r²SCAN+rVV10 predicts that NpHgK2Cl6 in #146 has a Np local moment of 2.86 μB. r²SCAN+rVV10 predicts that MnSeI in #59 has a Mn local moment of 3.96 μB, a Se local moment of -0.14 μB and an I local moment of -0.03 μB. r2SCAN meta-GGA predicts that W2EuLiO8 in #13 has a Eu local moment of 5.93 μB. r2SCAN meta-GGA predicts that TlCe3 in #221 has a Ce local moment of 1.39 μB and a Tl local moment of -0.13 μB. r²SCAN+rVV10 gives Ba4SbP2 in #122 a Sb local moment of 0.14 μB and a P local moment of 0.12 μB. r²SCAN+rVV10 predicts that EuRbI3 in #63 has a Eu local moment of 6.93 μB. r2SCAN meta-GGA predicts that IrMnV2 in #216 has a Mn local moment of 3.49 μB and an Ir local moment of 0.15 μB. r²SCAN+rVV10 predicts that TiBeRbTe3 in #11 has a Ti local moment of 0.91 μB.